With DFT-PBEsol, we obtain for a freestanding 1.13-nm-thick (111)-oriented thin film of Pt (platinum) [Fm-3m] (5 atomic layers, with 7.5 F atoms/nm² adsorbed in an ordered layer on the top face) (remark: not checked against measurements) a fluorine adsorption energy ΔE_ads per adatom (referenced to ½ F2, negative if favorable, without zero-point correction) of -1.88 eV. With PBEsol on rescaled r2SCAN geometries, we obtain for a freestanding 1.1-nm-thick (100)-oriented thin film of CuAl2 (copper dialuminide) [I4/mcm] (11 atomic layers, both faces Al-terminated and cut 1.09 Å above the next Al layer, with 3.5 F atoms/nm² adsorbed in an ordered layer on the top face) (remark: not checked against measurements; partly reconstructed from the ideal cut) a fluorine adsorption energy ΔE_ads per adatom (referenced to ½ F2, negative if favorable, without zero-point correction) of -4.38 eV.